First-principles data

bcc Mo(110) / 1 atomic plane of bcc Ta(110) / bcc Mo(110) junction, bottom layer first, strain at most 3.1%, close-packed rows parallel
functional: DFT (r2SCAN)
remark: an idealized interface
interlayer spacing at the bottom Mo/Ta interface: 2.28 Å
min. interfacial d(Mo-Ta) (bottom Mo to Ta layer): 2.79 Å

the gas-phase dissociation Mo(NtBu)2Cl → Mo(NtBu)Cl + NtBu
functional: PBE0-D3(BJ)//ωB97X-D3(BJ)
remark: not checked against measurements
energy required to break the bond at T = 0 K: 4.28 eV

methylated amorphous SiO2 (a model of SiOCH), with 2.8 Si-CH3 and 1.4 OH per nm², iodoethane adsorbed, 1.45 nm² cell
functional: transition-state theory on r2SCAN+rVV10
remark: not checked against measurements; one patch of a glass that a learned potential made; the slab may have a lower form
Arrhenius E_a for molecular desorption at 250 °C: 0.43 eV
log10 of the frequency factor for molecular desorption in s⁻¹ at 250 °C: 16.5
log10(k_des/s⁻¹) for molecular desorption at 150 °C: 11.4
log10(k_des/s⁻¹) for molecular desorption at 250 °C: 12.4
log10(k_des/s⁻¹) for molecular desorption at 350 °C: 13.1

the gas-phase reaction PF3 → PF2 + F
functional: a collision-limit estimate on PBE0-D3(BJ) with Lindemann falloff
remark: not checked against measurements
upper bound on the rate constant as log10(k/s⁻¹), 300 °C, 100 Pa N₂: -34.3

dissociation of adsorbed SiH₃SiH into adsorbed SiH₃ and SiH on the Si-terminated (112) surface of tetragonal MoSi₂
functional: harmonic transition-state theory on rev-vdW-DF2
remark: this method missed its lab check on barriers
log₁₀ of the forward rate constant k_f (s⁻¹) at 200 °C: 5.6
log₁₀ of the forward rate constant k_f (s⁻¹) at 300 °C: 6.7
log₁₀ of the forward rate constant k_f (s⁻¹) at 400 °C: 7.5

clean Si0.5Ge0.5(001)-2×1, gain peak (mostly the Ge-H stretch of GeH3 bonded to Si) in the infrared difference spectrum (after less before, reacting groups only, field normal to the surface, 20 cm-1 line width) of the step GeH4(g) → GeH3* + H* (at the two atoms of one dimer (bare Si and bare Si)), 2.5 nm² supercell
functional: r2SCAN+rVV10
remark: the product may have lower forms
harmonic vibrational frequency: 2133 cm^-1

amorphous WO₃ with 4.1 OH/nm² (model of the native oxide on W), reaction Ru(C6H6)(chd) → Ru(C6H6)* + chd (Ru(C6H6)(chd) = (benzene)(1,3-cyclohexadiene)ruthenium), 1.46 nm² surface unit cell
functional: rev-vdW-DF2//r2SCAN+rVV10
remark: not checked against measurements; its electronic state is in doubt; may be too low, as electrons probably enter the slab's coarsely sampled conduction band; one patch of a glass that a learned potential made
reaction energy from the separated reactants to the separated products: 0.69 eV

amorphous InGaO_x (In/Ga = 1/2), In atom (bonded to 5 O; to 6 O without the defect; 3.98 Å from the defect) at an O vacancy holding one H (charge -1; as H on metal; the missing O was bonded to 1 In and 3 Ga; nearest metals In at 2.0 Å, Ga at 2.1 Å, Ga at 2.2 Å, Ga at 2.4 Å and Ga at 3.2 Å)
functional: DFT (r2SCAN)
remark: not checked against measurements; a learned potential made the glass; metals trap two of the electrons, and in HSE06 such forms are almost never as stable as charge +1; without the cell's charged background, about 0.2 eV higher per unit of positive charge; with the core hole its sign may differ
initial-state In 1s binding energy relative to the average for indium in the defect-free film: 0.00 eV
initial-state contribution to the In 1s binding energy shift, referenced to the same atom with no defect present: -0.06 eV

the gas-phase reaction GeMe3(nPr) → GeHMe3 + propene
functional: PBE0-D3(BJ)
remark: not checked against measurements
ΔH‡ (298 K), one step: 365.1 kJ/mol
one-step entropy change on activation at 298 K and 1 bar: 0 J/(mol K)

gaseous NiCl2(SMe2), name: dichloro(dimethyl sulfide)nickel
functional: ωB97M-V//ωB97X-D3(BJ)
remark: not checked against measurements
electron affinity at the fixed neutral geometry: 2.06 eV
EA (adiabatic): 2.20 eV
anion vertical electron detachment energy (VEDE): 2.34 eV

Mo (Im3̄m), substrate-free layer, 0.67 nm thick, parallel to the (110) plane, slab of 3 atomic layers, ordered N adlayer (7.1 atoms/nm²) on the top surface, 300 K, transport along [11̄1̄]
functional: PBEsol on rescaled r2SCAN geometries
remark: not checked against measurements
ballistic Landauer conductance per unit width at μ − E_F = -0.2 eV: 9.27 G₀/nm
ballistic Landauer conductance per unit width at μ − E_F = -0.1 eV: 8.98 G₀/nm
ballistic Landauer conductance per unit width at μ − E_F = +0.1 eV: 9.09 G₀/nm
ballistic Landauer conductance per unit width at μ − E_F = +0.2 eV: 9.22 G₀/nm

3C-SiC (F4̄3m), Sr_C, 1×10²⁰ cm⁻³ of defects in the +4 charge state, neglecting phonon-carrier scattering
functional: r2SCAN + T-matrix and Boltzmann transport
remark: this method missed its lab check on dopants that give free carriers; the defect's scattering is probably a little low; rough, as an atom is too loosely held to be harmonic
lattice thermal conductivity (LTC) at T = 200 K: 197 W/m·K
lattice thermal conductivity (LTC) at T = 400 K: 134 W/m·K
lattice thermal conductivity (LTC) at T = 600 K: 102 W/m·K